| compound | symmetry | functional | remark | result |
|---|---|---|---|---|
| Pt7GaGe2 | I4/mmm | r²SCAN | - | electronic density of states at the Fermi level N(E_F) 0.41 per eV per atom |
| Tl4Cd3F10 | I4/mmm | r²SCAN | - | calculated direct gap E_g,dir with spin-orbit coupling included 3.99 eV |
| ScCuAu | I4mm | r²SCAN | - | CIELAB lightness 76; redness (a*) -11; b* value 7; CIELAB chroma C* 13 |
| BaCaCuF6 | Imma | r2SCAN+U | - | mean Bader atomic volume of barium 24.7 Å³; mean Bader atomic volume of calcium 11.8 Å³; mean Bader atomic volume of copper 8.9 Å³; mean Bader atomic volume of fluorine 14.4 Å³ |
| Sc4WRu5 | P4/mmm | r²SCAN | - | mean Bader charge on scandium atoms 1.49 e; mean Bader charge on tungsten atoms 0.77 e; mean Bader charge on ruthenium atoms -1.34 e |
| VCo3Al2 | P4/mmm | r²SCAN | - | net magnetization 0.00 μB per atom |
| CoNi6Al | P4/mmm | r²SCAN | - | mean Bader charge on cobalt atoms 0.25 e; mean Bader charge on nickel atoms -0.38 e; mean Bader charge on aluminum atoms 2.05 e |
| Sr4Cu3Ga | Pmm2 | r²SCAN | - | ΔE_f -0.13 eV atom⁻¹ |
| PbRuTeO6 | P312 | r2SCAN shifted to the HSE06 gap | - | calculated absorption onset relative to the band gap 0.01 eV; absorption threshold for vertical transitions at α = 10 μm⁻¹ 2.01 eV; optical absorption coefficient for vertical transitions at a wavelength of 589 nm 17 per μm; ideal solar cell efficiency for a 0.5 μm thick absorber with direct absorption only 22.7 % |
| Ce4MoO10 | R-3m | r2SCAN+U | - | electron effective mass in the ab plane 14 m_e |
| Y3BiP2 | P-3m1 | r2SCAN+rVV10 | - | number of electrons in occupied 4d states per Y atom 2.0; number of electrons in occupied 6s states per Bi atom 1.6; Bi 6s-band center vs. E_F (occupied states) -10.64 eV; number of electrons in occupied 6p states per Bi atom 3.8; Bi 6p-band center vs. E_F (occupied states) -2.04 eV; number of electrons in occupied 3p states per P atom 4.0 |
| TiVCr | Imma | r²SCAN | - | resistivity–mean free path product along the worst axis 10.1 ×10⁻¹⁶ Ω m² |
| Y3Au2In9 | Immm | r²SCAN | - | ε_2 at 0.5 eV excluding the intraband (Drude) term 75; ε_2 at 0.75 eV excluding the intraband (Drude) term 55; ε_2 at 1 eV excluding the intraband (Drude) term 46; ε_2 at 1.25 eV excluding the intraband (Drude) term 37; ε_2 at 1.5 eV excluding the intraband (Drude) term 37; ε_2 at 2 eV excluding the intraband (Drude) term 27 |
| Fe3O2F4 | C2 | r2SCAN+U shifted to the HSE06 gap | - | calculated absorption onset relative to the band gap 0.00 eV; absorption threshold for vertical transitions at α = 10 μm⁻¹ 1.34 eV; optical absorption coefficient for vertical transitions at a wavelength of 589 nm 0.089 per μm; ideal solar cell efficiency for a 0.5 μm thick absorber with direct absorption only 11.7 % |
| VTe2 | P-6m2 | r2SCAN+rVV10 | - | V-projected spin moment magnitude from a calculation with spin-orbit coupling 1.27 μB |
| Ag2PbNpCl8 | P-1 | r2SCAN+U | - | main component V_zz of the EFG tensor at Ag -7.63 ×10²¹ V/m²; η of the EFG at Ag 0.71; main component V_zz of the EFG tensor at Pb -21.9 ×10²¹ V/m²; η of the EFG at Pb 0.72 |
| NaTl2HoI6 | R3 | r2SCAN+rVV10 | - | electron density-of-states effective mass 4.2 m_e; effective density of states in the conduction band at room temperature 2.2e+20 cm^-3; energy offset of the second conduction band from the first 0.00 eV; effective mass of a hole (m*_h) 1.7 m_e; valence-band density-of-states effective mass 4.7 m_e; effective density of states for holes at room temperature 2.5e+20 cm^-3 |
| Pr4O4(PO4)Cl | Pmn2_1 | HSE06 | 4f levels left out | calculated electronic band gap 6.03 eV |
| AuInAs2 | C2/m | HSE06 | - | calculated electronic band gap 0.00 eV |
| Cd4TeS3 | R3m | GW (G0W0 from HSE06) | - | calculated lowest direct bandgap 1.17 eV; quasi-particle pole strength at the valence band top 0.78; renormalisation factor Z at the conduction-band minimum 0.80 |
| RbTlFe2Br8 | P-1 | r2SCAN+U+rVV10 | - | electron band mass 9.60 m_e |
| Sc2CrHfS6 | R3 | r²SCAN | - | convex hull distance ΔE_hull 59 meV per atom; E_coh per atom 5.32 eV atom⁻¹; ρ 4.14 g/cm³; formation enthalpy with spin-orbit coupling -1.759 eV atom⁻¹ |
| Mn2Ga2Si | P-3m1 | r²SCAN | - | volume scaling exponent of the magnetic moment 1.04; bulk modulus under hydrostatic loading 115 GPa |
| Pd8Au2Sn | C2/m | r²SCAN | - | second-order elastic constant C44 67.5 GPa; second-order elastic constant C55 29.2 GPa; second-order elastic constant C66 65.4 GPa; second-order elastic constant C15 -18.2 GPa; second-order elastic constant C25 -4.7 GPa; second-order elastic constant C35 21.4 GPa |